Calculated properties

HSE06 predicts that interstitial Ge near the interface of HfO2/SiO2 on Si0.75Ge0.25(001) strained to Si (1.4 Å into the amorphous SiO2 from interface 4, the lower (001) face of Si0.75Ge0.25 against SiO2, bonded to 3 O at charge +2, bonded to 1 H + 1 O + 2 Si at charge 0) (remark: one site in one model; a metastable level; its depth differs with its charge; this method missed its lab check; includes rebonding) has a trap energy ET − Ev in Si₀.₇₅Ge₀.₂₅ band-edge reference, vertical transition +2 → +1 of 0.99 eV, a relaxation energy after the vertical transition from charge +2 to +1 of 0.90 eV and an offset ΔQ of the potential energy minima in the configuration coordinate diagram, +2/+1 of 43.0 amu^½ Å. HSE06 gives V_Si near the SiO₂/Si₀.₇₅Ge₀.₂₅(110) interface (Si₀.₇₅Ge₀.₂₅ pseudomorphic to Si) (2.6 angstroms inside the Si₀.₇₅Ge₀.₂₅ from interface 2, at a site with 2 Ge and 2 Si bonds) (remark: one site in one model; includes a wider rearrangement of the stack; this method missed its lab check; includes rebonding) a trap energy ET − Ev in Si₀.₇₅Ge₀.₂₅ band-edge reference, vertical transition 0 → -1 of 0.79 eV, a relaxation energy after the vertical transition from charge 0 to -1 of 0.26 eV, a trap energy ET − Ev in Si₀.₇₅Ge₀.₂₅ band-edge reference, vertical transition -1 → 0 of 0.21 eV, a relaxation energy after the vertical transition from charge -1 to 0 of 0.32 eV and an offset ΔQ of the potential energy minima in the configuration coordinate diagram, 0/-1 of 11.9 amu^½ Å.